Crystal, System, Functional, Remark, Result
GaN(0001) surface terminated by OH on three quarters of the top Ga and by H2O on the remaining quarter, "reaction Mo(CO)6 → Mo(CO)5* + CO, 1.05 nm² cell", r2SCAN+rVV10, the polar slab has an unscreened field; the slab has a lower form, Mo–O separation at the saddle point for the bond that forms 3.08 Å; Mo–C separation at the saddle point for the bond that breaks 2.98 Å; lower bound on the magnitude of the imaginary vibrational frequency at the transition state 81 1/cm; zero-point energy difference between the transition state and the separated reactants -0.02 eV
amorphous Si3N4 with 4.3 NH2 and 4.3 NH per nm², "reaction N-H* + Ru(tmm)(CO)3 → N-Ru(CO)3(tmm·H)* (Ru(tmm)(CO)3 = tricarbonyl(trimethylenemethane)ruthenium) at a full inhibitor layer of pinacolborane (bound by HBpin + H* → BC6H12O2* + H2; 1.7 per nm²), less one molecule per cell,, 1.16 nm² cell", optB88-vdW//r2SCAN+rVV10, not checked against measurements; its edge-sharing tetrahedra may be unusually reactive; one patch of a glass that a learned potential made; the slab has a lower form, "transition-state energy referenced to the reactants at infinite separation 0.09 eV; reaction barrier from the adsorbed state 1.06 eV; change in transition-state energy due to the inhibitor (inhibited − uninhibited, most favorable site on each) -0.05 eV; reaction energy with the products still adsorbed, referenced to the separated reactants -0.39 eV"
amorphous HfO2 surface bearing 6.7 OH groups per nm², "reaction Hf(NEtMe)4 → HfC12H32N4(H)* (in which the surface's O-H bond parts, with what it took from the surface in brackets; Hf(NEtMe)4 = tetrakis(ethylmethylamido)hafnium) at a full inhibitor layer of (dimethylamino)trimethylsilane (bound by SiMe3(NMe2) + H* → SiC3H9* + C2H7N; 2.5 per nm²), 1.19 nm² cell, gas at 10 Pa", transition-state theory on ωB97M-V//r2SCAN+rVV10, "not checked against measurements; a product has no bond to the surface, and might desorb; an unconfirmed saddle; one patch of a glass that a learned potential made; the product can fall back, so it assumes a further step that takes 1 s; with estimated vibrations", "log₁₀ of the net reaction rate per surface site (s⁻¹) at 150 °C, side reactions ignored -10.8; log₁₀ of the net reaction rate per surface site (s⁻¹) at 250 °C, side reactions ignored -12.3; log₁₀ of the net reaction rate per surface site (s⁻¹) at 350 °C, side reactions ignored -13.2"
bare W(110), "reaction WF6 → WF5* + F*, 1.13 nm² cell, gas at 10 Pa", transition-state theory on r2SCAN+rVV10, "this method missed its lab check on sticking probabilities; a lower, reacted state exists", Arrhenius activation energy of the reaction from the adsorbed state at 250 °C 0.09 eV; log10 of the frequency factor for reaction of the adsorbed molecule in s⁻¹ at 250 °C 12.3; base-10 logarithm of the unimolecular rate constant from the adsorbed state in s⁻¹ at 250 °C 11.4; log10 of the rate constant of the reverse reaction in s⁻¹ at 250 °C -3.3; log10 of the reaction probability per surface collision at 250 °C 0.0
pristine TiN(100), "reaction C4H10O3P* + H2O → BuPO3H2 + OH* at a full inhibitor layer of butylphosphonic acid (bound by BuPO3H2 → PC4H10O3* + ½ H2; 5.6 per nm²), 1.78 nm² cell, gas at 10 Pa", transition-state theory on rev-vdW-DF2//r2SCAN+rVV10, r2SCAN+rVV10 missed its lab check on layers' densities and losses; a higher saddle may lie on the way, log10 of the rate constant of the reverse reaction in s⁻¹ at 250 °C 9.1; log10 of the reaction probability per surface collision at 250 °C -19.5
"hydroxylated rutile SnO2(110), with 4.7 terminal OH and 4.7 bridging OH per nm²", "reaction O-H* + HfCp(NMe2)3 → O-Hf(NMe2)3* + CpH (with further changes of bonds; HfCp(NMe2)3 = (cyclopentadienyl)tris(dimethylamido)hafnium), 1.29 nm² cell", rev-vdW-DF2//r2SCAN+rVV10, not checked against measurements; sensitive to the slab's thickness; the gaseous product is hardly bound there, "reaction energy with the products still adsorbed, referenced to the separated reactants 0.21 eV"
bare Ru(0001), "triisobutylaluminium adsorbed on a full inhibitor layer of butanethiol (bound by BuSH → C4H9S* + ½ H2; 5.7 per nm²), less one molecule per cell,, 1.57 nm² cell", transition-state theory on rev-vdW-DF2//r2SCAN+rVV10, not checked against measurements; with estimated vibrations, log10 k_des (k_des in s⁻¹) for desorption of the intact molecule at 150 °C 12.5
"NH2/H-terminated Si(100)-(2×1) (one of each per dimer, all NH2 on the same side of the dimer row)", "reaction N-H* + RuO4 → N-RuO3(OH)*, 1.18 nm² cell, gas at 10 Pa", transition-state theory on HSE06-D3(BJ)//r2SCAN+rVV10, "r2SCAN+rVV10 missed its lab check on sticking probabilities; a lower, reacted state exists; an electron probably moves on adsorption; its electronic state is in doubt; with estimated vibrations", base-10 logarithm of the unimolecular rate constant from the adsorbed state in s⁻¹ at 250 °C 3.6
amorphous SiO2 with 4.1 OH per nm², "bis(ethylcyclopentadienyl)ruthenium adsorbed on a full inhibitor layer of benzoic acid (bound by PhCOOH + OH* → C7H5O2* + H2O; 3.4 per nm²), 1.45 nm² cell", optB88-vdW//r2SCAN+rVV10, not checked against measurements; one patch of a glass that a learned potential made; the slab has a lower form, molecular ΔE_ads (negative for binding) -1.10 eV
"model ruthenium native oxide, disordered RuO2 on Ru(0001), OH density 3.8 per nm²", "reaction HfCp2Cl2 → Hf(C5H5)2Cl* + Cl* (HfCp2Cl2 = dichlorobis(cyclopentadienyl)hafnium), 1.57 nm² cell", rev-vdW-DF2//r2SCAN+rVV10, not checked against measurements; its electronic state is in doubt; one patch of a glass that a learned potential made, "reaction energy with the products still adsorbed, referenced to the separated reactants -1.28 eV"
uncovered cubic TaN(100) in a distorted form, "reaction Hf(NMe2)4 → C8H23HfN4* + H* (by C-H scission, on the surface's metal atoms; Hf(NMe2)4 = tetrakis(dimethylamido)hafnium) at a full inhibitor layer of (dimethylamino)trimethylsilane (bound by SiMe3(NMe2) → SiC5H14N* + ½ H2; 1.9 per nm²), 1.54 nm² cell", r2SCAN+rVV10, its electronic state is in doubt; the ideal slab's distortion is peculiar to this cell, transition-state C–H distance (reacting atoms) 1.57 Å; transition-state H–Ta distance (reacting atoms) 1.83 Å; transition-state C–Ta distance (reacting atoms) 2.48 Å
"Cu (111), bare", "tricarbonyl(trimethylenemethane)ruthenium adsorbed on a full inhibitor layer of butyltrihydroxysilane (bound by Si(nBu)(OH)3 → SiC4H11O3* + ½ H2; 5.4 per nm²), less one molecule per cell,, 1.48 nm² cell", r2SCAN+rVV10, not checked against measurements; the reference layer relaxed to a lower form, molecular ΔE_ads (negative for binding) -0.43 eV
amorphous Al2O3 with 7.2 × 10¹⁴ F atoms/cm², "tetrakis(dimethylamido)hafnium adsorbed on a full inhibitor layer of aniline (bound by aniline → aniline*; 0.9 per nm²), 1.11 nm² cell, gas at 10 Pa", transition-state theory on HSE06-D3(BJ)//r2SCAN+rVV10, not checked against measurements; one patch of a glass that a learned potential made; the slab has a lower form; with estimated vibrations, "log10 of the equilibrium fractional coverage of the molecular (non-dissociated) precursor state at 250 °C, ignoring its reactions -3.1"